Simulation summary

rev-vdW-DF2 gives the dissociation of adsorbed CH2C(O)CHC into adsorbed CHC(O)CHC and H on Mo(110) (remark: not checked against measurements) an energy of reaction with all species adsorbed separately of 0.02 eV.

optB88-vdW//r²SCAN+rVV10 gives the reaction [C3H9OSi]* + Hf(NMe2)4 → NMe2* + [C3H9OSi]Hf(NMe2)3* (Hf(NMe2)4 = tetrakis(dimethylamido)hafnium) at a full inhibitor layer of methoxytrimethylsilane (bound by SiMe3(OMe) → SiC4H11O* + ½ H2; 2.5 per nm²), less one molecule per cell, on Ru (0001), bare (1.57 nm² cell) (remark: not checked against measurements) a reaction energy before product desorption, relative to the separated reactants of -0.73 eV.